DFT results

| Formula | Symmetry | Case | Method | Result | experimental value |
|---|---|---|---|---|---|
| Ge$_{15}$Se$_2$ | P$\bar{3}$m1 | - | r2SCAN+rVV10 | average surface energy γ$_{avg}$ of the Wulff particle 0.42 J/m^2; relative area of the most exposed facet family in the Wulff construction 73 %; flatness of the equilibrium crystal habit 5.13; elongation of the Wulff shape 1; equilibrium morphology sphericity 0.61; ΔE$_f$ (5 nm particle) 0.097 eV per atom | - |
| Ru11ReO47Br | P1 | - | optB86b-vdW | formation energy per atom -0.80 eV per atom | - |
| Ca$_2$AlPCl$_4$ | P$\bar{3}$m1 | - | r2SCAN | volume per atom 26.7 Å³/atom | - |
| La$_5$Al$_3$Ti$_3$O$_{18}$ | P$\bar{1}$ | ion: Cu, by: interstitial, directions: 1 | HSE06 (on a learned potential's structures, which DFT didn't relax again where its forces were small, with any size correction from that potential's own relaxations, and in HSE06's lattice) | HSE06 migration barrier of interstitial Cu along the lowest-energy path 5.26 eV | - |
| perovskite YGaO$_3$ | - | - | r2SCAN | static ε$_r$ 19.0 | - |
| BaSb$_2$P | C2/m | - | r2SCAN+rVV10 | net magnetic moment μ 0.00 μB/atom | - |
| MnFe$_{14}$Ge | Cmmm | - | r2SCAN | maximum local moment m$_{max}$ 3.08 Bohr magnetons; saturation magnetization 2.41 T; Fermi-level spin polarization magnitude 48 %; lowest energy among non-FM spin configurations, referenced to FM 15 meV per magnetic atom | - |
| Ca$_6$C$_9$H$_9$I$_2$Br$_{10}$ | P$\bar{3}$ | - | r2SCAN | density ρ 2.97 g/cm3; energy relative to the most stable decomposition products 29 meV per atom; cohesive energy 4.44 eV per atom | - |
| Hg$_2$(S$_2$)(SO$_4$) | P2$_1$/m | - | r2SCAN+rVV10 | net magnetic moment μ 0.00 μB/atom | - |
| ordered PtSn$_{0.25}$Si$_{0.75}$ | P2$_1$ | (1 0 0) slab, slab: large | the study of adsorption in BEEF-vdW (on RPBE's structures) | BEEF-vdW ensemble uncertainty in the H adsorption energy 0.05 eV; BEEF-vdW ensemble spread in ΔE$_{ads}$(CO) 0.11 eV; BEEF-vdW ensemble spread of the difference between the H* and CO* binding energies 0.08 eV | - |
| NaLi$_3$TiO$_4$ | I4$_1$/a | - | r2SCAN+rVV10 | density ρ 2.64 g/cm3; energy relative to the most stable decomposition products 3 meV per atom; cohesive energy 5.02 eV per atom | - |
| Fe$_2$MnGe | P2$_1$/m | - | r2SCAN | density ρ 7.75 g/cm3; energy relative to the most stable decomposition products 47 meV per atom; cohesive energy 4.18 eV per atom; DOS at E$_F$ 0.51 per eV per atom | - |
| VRu$_3$ | C2/m | (0 0 1) slab, sites: 2 | the study of adsorption in the RPA (on RPBE's orbitals and structures) | ΔE$_{RPA}$(top − best non-top site) for CO -0.18 eV | - |
| Sr3CrN3 | P63/m | - | r2SCAN | bulk modulus K 53 GPa | - |
| TiN | - | - | r2SCAN | density ρ 5.42 g/cm3; energy relative to the most stable decomposition products -67 meV per atom; cohesive energy 6.68 eV per atom; DOS at E$_F$ 0.41 per eV per atom | density = 5.43 g/cm³ (theoretical (fully dense) value), cohesive energy = 6.63 eV per atom (cubic, atomization energy from thermochemical data at 298 K) |
| CsCuZrSe3 | Cmcm | - | r2SCAN | bulk modulus K 37 GPa | - |
| AgZn$_3$Pd(PO$_4$)$_3$ | C2/c | - | r2SCAN+rVV10 | formation energy per atom -1.92 eV per atom | - |
| LuNi$_3$B$_2$ | Cmmm | (0 2 1) slab, spin polarisation off | r2SCAN | surface formation energy 2.02 J/m^2 | - |
| Gd$_8$AgGa$_7$O$_{24}$ | P2$_1$/c | - | r2SCAN | formation energy per atom -2.78 eV per atom | - |
| TiPt$_5$Si | P4/mmm | - | r2SCAN | G 105 GPa; Young modulus 275 GPa | - |
| PbMoSbO4 | P42/m | - | r2SCAN+U+rVV10 | average surface energy γ$_{avg}$ of the Wulff particle 0.92 J/m^2; relative area of the most exposed facet family in the Wulff construction 38 %; flatness of the equilibrium crystal habit 1; elongation of the Wulff shape 1.13; equilibrium morphology sphericity 0.94; ΔE$_f$ (5 nm particle) -1.516 eV per atom | - |
| Fe$_7$Ga$_3$ | C2/m | (5 1 0) slab | r2SCAN | work function φ 4.68 eV | - |
| Mg$_6$Zn$_7$SnTe$_7$Se$_7$ | R3 | - | HSEsol | volume per atom 27.5 Å³/atom | - |
| Zr$_2$NbSi$_2$ | C2/m | - | r2SCAN | volume per atom 18.3 Å³/atom | - |